Calculated properties

Crystal; Space group; System; Method; Remark; Result
bare Ru(0001); -; "surface Ru atom (bonded to 9 Ru, and to Cl and Si of the adsorbate; level with the adsorbate-free surface's top heavy atom) beside reacted SiCl4 (split into Cl3Si (on Ru) and Cl (on Ru)), coverage 0.99 per nm²"; PBEsol ΔSCF on r2SCAN+rVV10 geometries; "its lab check passed, but had no case like this; other products may be lower"; "BE(Ru 3d5/2) relative to the Fermi edge with single-line experimental calibration 279.80 eV; EB(Ru 3d5/2) − EB(substrate Ru 3d5/2) -0.20 eV"
gaseous ZnEt(vinyl); -; name: ethyl(vinyl)zinc; binary-encounter-Bethe (BEB) theory on Hartree-Fock orbitals with an ωB97M-V threshold; not checked against measurements; "electron-impact total ionization cross section (TICS) at 10 eV 0.176 Å²; electron-impact total ionization cross section (TICS) at 12 eV 0.877 Å²; electron-impact total ionization cross section (TICS) at 15 eV 2.30 Å²; electron-impact total ionization cross section (TICS) at 20 eV 5.18 Å²; electron-impact total ionization cross section (TICS) at 30 eV 9.29 Å²; electron-impact total ionization cross section (TICS) at 50 eV 12.7 Å²"
free-standing (001) slab of tetragonal (P42/nmc) HfO2 with 6 cation layers; -; orientation given for a 3.6 × 3.6 × 5.2 Å bulk cell, each surface carrying 1 adsorbed HF per 25 Å²; r2SCAN+rVV10; "not checked against measurements; the film left that phase as it relaxed, and what it became depends on the search"; "half the slab's total excess 2D stress along the 5.04 Å lattice vector (tensile positive) -4.15 N/m; excess stress per surface transverse to the 5.04 Å cell edge (positive values tensile) -5.73 N/m; absolute excess shear stress per surface along the 5.04 Å lattice vector 1.79 N/m"
β-silicon nitride; P63/m; Ga incorporated on the Si sublattice (Ga_Si), charge 0, spin 1/2, about Cs symmetry, nucleus: Si with 4 N at 1.69 to 1.75 Å, 4.45 Å from the atom with the most spin, mean of 2 alike; PBEsol on HSE06 geometries; the isotropic part lacks core polarization; "Si-29 contact hyperfine constant 1.54 MHz; axial component b of the ²⁹Si hyperfine tensor (A∥ = a + 2b) -0.10 MHz"
MgO (magnesium oxide); Fm-3m; C incorporated on the O sublattice (C_O), charge +2, spin 1, about C2v symmetry, nucleus: Mg with 5 O at 1.90 to 2.16 Å and 1 C at 2.10 Å, 2.1 Å from the atom with the most spin, mean of 2 alike; HSE06 hybrid DFT; "this charge is never the stable one; the isotropic part lacks core polarization"; "²⁵Mg HFC principal component Aii (smallest in magnitude) -0.63 MHz; ²⁵Mg A-tensor eigenvalue ranked second by absolute value 1.69 MHz; largest-magnitude principal value of the ²⁵Mg hyperfine tensor 1.94 MHz"
2H-MoTe2; P63/mmc; P on Mo's site; HSE06 hybrid DFT; this method missed its lab check; "(1+/0) defect level above the top of the valence band 0.17 eV; (1+/0) defect level below the bottom of the conduction band 1.04 eV; (0/1-) defect level above the top of the valence band 0.64 eV; (0/1-) defect level below the bottom of the conduction band 0.57 eV"
capacitor at V = 0 (film: wurtzite Al0.75Sc0.25N (0001), both electrodes: ZrN (111) with N termination); -; 8-cation-layer film, minority cations ordered in zigzag chains, rocksalt ZrN electrodes strained to the film lattice, monodomain; RPBE on r2SCAN+rVV10 geometries; "the same calculation in HSE06 missed its lab check; an electrode reconstructed; an interface reacted"; "electron Schottky barrier height with polarization pointing away from the interface 2.74 eV; electron barrier Φe at the interface with positive bound polarization charge 2.21 eV; hole Schottky barrier height with polarization pointing away from the interface 0.79 eV; p-type SBH (polarization into the interface) 1.32 eV"
Si(111), with one H on each top Si atom; -; etch step (*Si)GeH2F → *SiH + GeHF(g) (GeHF leaving), 1.15 nm² cell; RPBE//r2SCAN+rVV10; "r2SCAN+rVV10 missed its lab check on desorption; other bonds change too"; reaction energy to the separated products 0.94 eV
ZrO2 in the polar orthorhombic Pca2_1 structure with Mo replacing 6.25% of the cations and 3.12% of the cation sites left empty for charge compensation; -; fully relaxed Zr29Mo2O64 supercell, one special quasi-random structure; DFT-LDA; not checked against measurements; calculated energy gap (counting any defect levels) 1.92 eV
amorphous In-Ga oxide (In:Ga = 1:5); -; "Ga atom (bonded to 4 O; 3.74 Å from the defect) at an O vacancy holding one H (charge -1; as H on metal; the missing O was bonded to 3 Ga; nearest metals Ga at 2.1 Å, Ga at 2.2 Å, Ga at 2.3 Å, Ga at 3.1 Å and Ga at 3.7 Å)"; LAK on r2SCAN geometries; "such values missed their lab check; a learned potential made the glass; metals trap two of the electrons, and in HSE06 such forms are almost never as stable as charge +1; includes a lasting rearrangement of the glass"; NQCC C_Q for Ga-71 -11.8 MHz
O on Se's site in free-standing monolayer WSSe (Janus 2H); -; -; dielectric-dependent range-separated hybrid r2SCAN; -; "most stable charge state for EF at midgap 0.00 e; only stable charge state q 0.00 e"
HfO2 in the polar orthorhombic Pca2_1 structure with Mo replacing 6.25% of the cations and 3.12% of the cation sites left empty for charge compensation; -; stress-free, one Hf29Mo2O64 SQS, monodomain, 1 = long axis, 3 = polarization direction with fluorite as the nonpolar reference; DFT-LDA; not checked against measurements; "elastic tensor component C44 89 GPa; elastic tensor component C55 94 GPa; elastic tensor component C66 131 GPa"
gas-phase reaction TaCl4(OSiH3) → TaCl4 + OSiH3; -; -; r2SCAN-D4//PBE0-D3(BJ); not checked against measurements; BDE at 298 K 440.2 kJ/mol
bulk InP (F-43m) in which Si substitutes for 6.25% of the P (N_Si = 1.2×10²¹ cm⁻³); -; ordered neutral dopants, r2SCAN+rVV10 lattice parameters of the pristine host, spin-orbit coupling neglected; r2SCAN meta-GGA; not checked against measurements; "dopant-induced VB edge shift (host-core reference) 0.232 eV; unfolded spectral weight of the valence band maximum 88 %; Si character of the VBM 8.3 %; CBM shift upon doping, with host-core alignment 0.169 eV; unfolded spectral weight of the conduction band minimum 96 %; projection of the CBM state onto Si 1.9 %"
*CH3CO → *CH3C + *O over Rh(211); -; -; rev-vdW-DF2; -; "TS C···O distance (bond cleavage) 1.89 Å; magnitude of the imaginary frequency at the transition state in the rigid-slab approximation 462 cm-1; net charge on the adsorbate at the saddle point (Bader partitioning) -0.76 e; ZPE(TS) − ZPE(reactant state) -0.07 eV"
a single Sb adatom on monolayer MoS2; -; -; rev-vdW-DF2; not checked against measurements; energy of adsorption from the free atom (negative for stable adsorption) -0.496 eV